DFT results

Compound, Symmetry, Functional, Formation energy [eV per atom]
ordered Sn0.2Ge0.8Se, Immm, SOGGA11, -0.2
Sn3ZrO, Pm-3m, rMS-RPBEl, -0.3